Simulation summary

ordered Mg0.25Cd0.5Hg0.25S (space group Pm, #6), substitutional bismuth on the magnesium site, 1 in 4 by PBEsol+D3 (remark: doubtful: it includes the strain energy of another functional's geometry) → energy of substitution 3.96 eV
HfCoGe (space group P4/nmm, #129), substitutional silicon on the germanium site, 1 in 8 by SevenNet-l3i5 (machine-learned potential) → energy of substitution -0.50 eV
Cu2TlInS4 (space group I-4), Ti substituting for In, 1 in 4 by PET-MAD-S 1.6 (machine-learned potential) → energy of substitution -1.54 eV
TaMo6 (space group R-3, #148), substitutional niobium on the tantalum site, 1 in 5 by SevenNet-l3i5 (machine-learned potential) → energy of substitution 0.20 eV
tetragonal diiron boride (space group I4/mcm, #140), substitutional carbon on the boron site, 1 in 8 by mBEEF (remark: doubtful: it includes the strain energy of another functional's geometry) → energy of substitution 1.72 eV
FeAl2 (space group Fddd, #70), substitutional rhodium on the iron site, 1 in 16 by PBEsol → energy of substitution -1.11 eV
VNiGa (space group P-6m2, #187), substitutional silicon on the gallium site, 1 in 12 by SevenNet-0 (machine-learned potential) → energy of substitution -0.77 eV
magnesium cyanamide (space group R-3m, #166), substitutional arsenic on the nitrogen site, 1 in 32 by PBEsol → energy of substitution 4.38 eV
Ge11Si (space group C2, #5), substitutional indium on the silicon site, 1 in 4 by HSE06 (remark: doubtful) → energy of substitution 0.87 eV
Nb3Si2 (space group P4/mbm), Ca substituting for Nb (6-fold site), 1 in 18 by r2SCAN → energy of substitution 1.72 eV
YFeCo3B (space group P6/mmm), O substituting for B, 1 in 6 by PBEsol → energy of substitution 0.21 eV
L12 TiPt3, substitutional silver on the titanium site, 1 in 8 by rMS-RPBEl (remark: doubtful: it includes the strain energy of another functional's geometry) → energy of substitution 2.66 eV